Calculated properties

| Formula | Space group | Theory | Remark | Result |
|---|---|---|---|---|
| AlHgTeI | P3m1 | r2SCAN+rVV10 | - | ΔHf -0.40 eV per atom |
| V3CaSb4 | Fmmm | r2SCAN | - | shear modulus 45.9 GPa; elastic modulus 108 GPa; Poisson's coefficient ν 0.18; ρ 6.55 g cm⁻³; bulk modulus B 55.8 GPa; universal anisotropy index (5G_V/GR + KV/KR − 6) 0.04 |
| Al2Cr3TiC2 | P3m1 | r2SCAN | - | N(EF) 0.37 per eV per atom |
| Rb3P6N11 | P4132 | r2SCAN | - | closest P–N contact distance 1.59 angstrom; closest Rb–N contact distance 2.89 angstrom |
| SrAcON | P4/mmm | r2SCAN | - | mean Sr Bader volume 17.7 Å³; mean Ac Bader volume 23.2 Å³; mean O Bader volume 17.6 Å³; mean N Bader volume 19.0 Å³ |
| UNa2SiO6 | I4_1/acd | r2SCAN | - | basal-plane hole effective mass 6.8 m_e; effective hole mass along the crystallographic c axis 8.4 m_e |
| Al6Ga3Ag | Cmc2_1 | r2SCAN | - | Ag 4d orbital occupancy per atom 9.7; occupied Ag 4d band centre relative to EF -5.74 eV; Ga 4s orbital occupancy per atom 1.1; occupied Ga 4s band centre relative to EF -5.85 eV; Ga 4p orbital occupancy per atom 2.0; occupied Ga 4p band centre relative to EF -3.86 eV |
| Ca2W3O8 | Cm | r2SCAN+U | - | effective electron mass in the b direction 1.8 m_e; effective electron mass in the c direction 20 m_e |
| RhAg3F7 | Cm | HSE06 | - | size of the largest magnetic moment inside any silver atomic sphere 0.27 μ_B; size of the largest magnetic moment inside any fluorine atomic sphere 0.20 μ_B |
| NbBS | R-3m | r2SCAN+rVV10 | metallic, and in good metals electrons carry most of the heat | bulk-to-shear modulus ratio 1.58; speed of longitudinal sound waves 5.35 km/s; transverse elastic wave velocity vt 3.13 km/s; Debye-averaged speed of sound 3.47 km/s; Debye characteristic temperature 428 K; glass limit of κ_lat 1.1 W/(m K) |
| CuC4N10H10Cl2 | P-1 | r2SCAN+rVV10 | - | net magnetization 0.04 Bohr magnetons per atom |
| AgTa3 | Cmmm | r2SCAN | - | real part of the dielectric function at 633 nm -12; imaginary dielectric function ε2(633 nm) 20 |
| Al2CuRhLa | P4/nmm | r2SCAN | - | B0 97 GPa |
| Ba2Pt3ZnGa4 | P-4m2 | r2SCAN | - | density of states at the Fermi level with spin-orbit coupling 0.51 per eV per atom |
| CuPt4Ni3 | Pmma | r2SCAN | - | average partial charge on nickel by Bader partitioning 0.44 e; average partial charge on platinum by Bader partitioning -0.42 e; average partial charge on copper by Bader partitioning 0.39 e |
| Nb2Ni3Cu | P63/mmc | r2SCAN | - | volume-specific absorption cross-section σ_abs/V of a small sphere in H₂O (400–700 nm) 12 μm²/μm³; volume-specific absorption cross-section σ_abs/V of a small sphere in H₂O (700–1350 nm) 2.9 μm²/μm³ |